Computed values

monoclinic PuFeAl [C2/m] by r²SCAN → net magnetization 1.15 μ_B/atom
InGa2UBr8 [P2/m] by r2SCAN+rVV10 → net magnetization 0.25 μ_B/atom